Simulation summary

Crystal  Space group  System  Theory  Remark  Result
hydroxylated (0001) surface of α-quartz SiO2 (geminal silanols, 9.7 OH/nm²)  -  ordered monolayer of the aminosilane C8H21NSi (O-H* + R-SiMe2(NMe2) → O-SiMe2R* + HNMe2, R = butyl), 1.95 molecules per square nanometre, with 2 in the computational cell  BEEF-vdW on rev-vdW-DF2 geometries  not checked against measurements  SAM formation energy per molecule vs the unfunctionalized surface and gas-phase precursor (negative if exothermic) -0.81 eV
4H-SiC  P63mc  B on C's site next to O on C's site, 4H polytype, charge 0, spin 1/2, on the hexagonal site of C and the quasi-cubic site of C, about Cs symmetry, nucleus: B with 4 Si at 1.89 to 1.96 Å, part of the defect, 3.16 Å from the atom with the most spin  PBEsol on HSE06 geometries  -  ¹¹B isotropic HFCC -1.33 MHz; ¹¹B anisotropic hyperfine constant b (A∥ = a + 2b) 0.66 MHz; nuclear quadrupole coupling constant of ¹¹B 0.47 MHz; spin density integrated over the atom's Voronoi cell 0.006 electrons
amorphous InGaZnO4 of low density (5.53 g/cm³)  -  Zn atom (bonded to 4 O at 1.96 to 2.00 Å), defect-free, quenched sample 4  r²SCAN with semicore states  such values missed their lab check; a learned potential made the glass  zinc-67 quadrupolar coupling C_Q 21.1 MHz
(001)-oriented polar orthorhombic Hf0.5Zr0.5O2 (space group Pca2_1) between short-circuited titanium-terminated TiN(111) electrodes  -  cation-ordered alloy, 8 cation planes thick, rocksalt TiN coherently strained to the film, sharp interfaces, no domain walls, P with respect to cubic fluorite, fluorine excess of 1/2 per outermost cation at the upper interface, P away from that interface  PBEsol on r²SCAN+rVV10 geometries  the same calculation in HSE06 missed its lab check  electron injection barrier at the electrode from which the polarization points away 0.47 eV; electron barrier height for polarization directed toward the interface 0.47 eV; hole barrier Φh at the interface with negative bound polarization charge 3.56 eV; hole SBH at the interface on the head side of the polarization vector 3.56 eV
monoclinic HfO2  P21/c  Ir on Hf's site, net spin 1 μB at charge -4 and 0 μB at charge -5, in a metastable form at charge -4  DD-r²SCAN + one-dimensional multiphonon theory with HSE06 coupling  it has rearranged away from the named sites; one charge is never the lowest (negative U); an unsure charge correction; the repulsion is overstated; such values missed their lab check badly, and real capture can be far faster  σn(T = 300 K) for direct multiphonon capture of an electron at a defect of charge -4 5.1e-22 cm²
β-Si3N4(0001) with 6.0 NH2 and 6.0 NH per nm²  -  gain peak (mostly the C-O stretch of CO bonded to Mo; the higher in wavenumber of 2 such) in the infrared difference spectrum (after less before, reacting groups only, field normal to the surface, 20 cm-1 line width) of the step Mo(CO)6 → Mo(CO)5* + CO, 1.5 nm² cell  r²SCAN+rVV10  not checked against measurements; the product may have lower forms  increase in infrared intensity per cell (equivalent single line of the same height) 100 km/mol
the gas-phase reaction CrF → Cr + F  -  -  a collision-limit estimate on r²SCAN-D4//PBE0-D3(BJ)  not checked against measurements  log10 of an upper bound on the high-pressure rate constant in s⁻¹ at 200 °C -38.4; log10 of an upper bound on the high-pressure rate constant in s⁻¹ at 300 °C -29.1; log10 of an upper bound on the high-pressure rate constant in s⁻¹ at 400 °C -22.6
bare Ru(0001) slab  -  reaction SiMe3(OMe) → C4H11OSi* + H* (by C-H scission; SiMe3(OMe) = methoxytrimethylsilane), A = 1.01 nm² per cell  optB88-vdW//r²SCAN+rVV10  r2SCAN+rVV10 missed its lab check on barriers  activation barrier from the adsorbed state 0.51 eV; energy of the transition state with respect to the separated reactants -0.30 eV
H adatom on clean Re(0001)  -  coverage of 0.95 × 10¹⁴ cm⁻²  r²SCAN+rVV10  -  E_def(surface) 0.05 eV; interaction energy of the deformed adsorbate and surface -3.29 eV; nonlocal dispersion contribution to the adsorption energy -0.04 eV; change in zero-point energy upon adsorption 0.19 eV; harmonic wavenumber of the highest-frequency adsorbate mode 1148 cm⁻¹
bare α-Al2O3(0001)  -  Zn atom (in C2H5Zn; bonded to C, and to 3 O of the surface) of reacted ZnEt2 (split into C2H5Zn (on O) and C2H5 (on Al)), coverage 0.73 per nm²  HSE06 ΔSCF on r²SCAN+rVV10 geometries  not checked against measurements; other products may be lower  core-level Zn 2p3/2 binding-energy shift (relative to Zn bonded to 2 C in gaseous ZnEt2) -1.70 eV
one S atom filling a single Co vacancy 0.7 Å beneath the Si-terminated (111) facet of CoSi2  -  optimized geometry has S off its nominal site  rev-vdW-DF2  -  z(S) − z(top atoms of clean surface) 1.19 Å; off-center displacement of S 1.88 Å; S–Si NN distance 2.39 Å; S Bader charge -0.99 e; greatest distance moved by a host atom 0.10 Å
neutral Re atom interacting with a neutral Pt atom in vacuum  -  lowest state found, φ defined by V(r) = (Z_1Z_2e²/4πε_0r)φ(r)  scalar-relativistic r²SCAN  not checked against measurements  screening function Φ(R = 1 Å) 0.00360
amorphous In-Zn oxide (In:Zn = 5:1)  -  In atom (bonded to 5 O at 2.06 to 2.34 Å), defect-free, quenched sample 2  r²SCAN  such values missed their lab check, which had only other elements; a learned potential made the glass; the sign means little, as η is near 1  ¹¹⁵In nuclear quadrupole coupling constant (C_Q) -220 MHz; electric field gradient asymmetry parameter 0.96
HfPtAl  P-62c  crystal structure from r2SCAN  r²SCAN  -  vF (Fermi-surface average) 2.57 ×10⁵ m/s
diamond cubic Si  -  H(i)-Sn(Si) pair, charge -1, atom: Si with 1 H at 1.62 Å, 3 Si at 2.34 Å and 1 Sn at 2.70 Å, 1.6 Å from the defect  PBEsol ΔSCF on r²SCAN geometries  such values missed their lab check; one k-point can split like atoms by about 0.3 eV; the frozen core may make Si's shifts 10 to 20% too large; it gave Si-H's shift the wrong sign  EB(Si 2p) − EB(Si 2p, perfect crystal) -0.48 eV
the gas-phase reaction TeH(NEtMe) → TeH(NHMe) + C2H4  -  -  ωB97M(2)//PBE0-D3(BJ)  not checked against measurements  reaction enthalpy at 298 K 84.9 kJ mol⁻¹
amorphous In-Zn-O with In:Zn = 1:1  -  In atom (bonded to 5 O; to 6 O without the defect; 2.46 Å from the defect) at an O vacancy holding one H (charge -1; as H on metal; the missing O was bonded to 3 In and 1 Zn; nearest metals In at 1.7 Å, In at 2.3 Å, In at 2.5 Å, In at 2.5 Å and Zn at 3.5 Å)  HSE06 on r²SCAN geometries  such values missed their lab check, which had only other elements; a learned potential made the glass; it may ionize in a larger cell; metals trap two of the electrons, and in HSE06 such forms are almost never as stable as charge +1  ¹¹⁵In nuclear quadrupole coupling constant (C_Q) -173 MHz
O-vacancy defect in an a-In-Zn-O film composition of In:Zn = 2:1 (atomic)  -  sample #3 (168 atoms), Fermi level at the CBM, relative to ½O2  HSE  a learned potential made the glass; not checked against measurements; corrected for the glass's own relaxation; a lower path may be missing  sum of the lowest formation energy and the long-range migration barrier, charge +2 2.38 eV
Langmuir–Hinshelwood step MoOCl3* + SiH3* → MoOCl2* + SiH3Cl* on Mo(110)  -  -  rev-vdW-DF2  this method puts whole depositions too far uphill  ΔEr (each adsorbed species calculated separately) 0.63 eV
HfZrO4  P-1  Sb(Zr), alloy with an ordered atomic arrangement  G0W0@r²SCAN + r²SCAN relaxation energies  the host's gap may be too narrow; not converged with the cell's size; not checked against measurements  (-1/+1) thermodynamic transition level above the valence band edge 3.18 eV
Cu3Al  Pmmn  ideal stoichiometry, b axis longer than a axis  RPBE + transition-state theory with r²SCAN vibrations  the same calculation in r2SCAN missed its lab check on diffusion in compounds; leaves out a mechanism that could be faster; a lower path may exist  local Arrhenius slope −kB ∂ln D/∂(1/T) at 300 °C for net-transport, non-tracer D of whole formula units along a 1.87 eV; common logarithm of the a-axis net-transport diffusivity (not the tracer value) of whole formula units in cm²/s at 100 °C -26.2; common logarithm of the a-axis net-transport diffusivity (not the tracer value) of whole formula units in cm²/s at 300 °C -17.4; common logarithm of the a-axis net-transport diffusivity (not the tracer value) of whole formula units in cm²/s at 400 °C -14.9